DFT results

crystal  symmetry  system  functional  remark  result  lab value
marcasite-type RuTe2  -  (0 1 0) surface, film 12.8 angstroms in thickness  PET-OMat-S (machine-learned potential)  -  surface energy 0.84 J m⁻²  -
ZnSiN2  P3m1  neutral N vacancy (next to 1 Si), 36-atom cell, from the pure elements  LDA  doubtful: it includes the strain energy of another functional's geometry  defect formation enthalpy ΔHf 3.10 eV  -
dhcp Co  -  (0001) surface, film 6.1 angstroms in thickness  MACE-MPA-0 (machine-learned potential)  -  surface energy 2.25 J m⁻²  Co (Fm-3m): mean surface energy 2.282 J/m² (high temperature, near melting point)
Pa2SO3  Pn-3m  -  MACE-MPA-0 (machine-learned potential)  -  cell volume per atom 15.9 Å3/atom  -
2H-MoS2  P63/mmc  neutral Mo vacancy, 24-atom cell, Mo-rich  PBE+D3(BJ)  -  defect formation enthalpy ΔHf 6.92 eV  -
tantalum niobium carbide TaNbC2  P-6m2, #187  (11-20) surface, film 7.4 angstroms in thickness  PBEsol  -  E_vac − EF 4.17 eV  -
CuPt-ordered GaAlAs2  R3m  (11-20) surface, 8.0 Å film  PBE  -  ionization potential (IP) 5.19 eV  -
WSi3C4  P3m1  (11-20) surface, 7.8 Å film  PET-MAD-S 1.6 (machine-learned potential)  -  surface energy 2.61 J m⁻²  -
CoCuSn2 intermetallic  P-3m1, #164  (10-10) surface, film 6.9 angstroms in thickness  PBE  doubtful: it includes the strain energy of another functional's geometry  surface energy 1.02 J m⁻²  -
TaNbP2  Cm  (010) surface, 6.7 Å film  PBE  -  E_vac − EF 4.74 eV  -
B1 AlN  -  (0 0 1) surface, film 10.1 angstroms in thickness  PBE  -  EA 1.52 eV  AlN (P63mc): electron affinity 1.9 eV
r-BN  R3m  sheet, 1 layer  MS2  -  ionization potential (IP) 5.89 eV  -